First-principles data

Mo2WSn6 in No. 21; r²SCAN; ΔH_mix relative to MoSn2 (P6222) and WSn2 (P6222) -2.926 meV per atom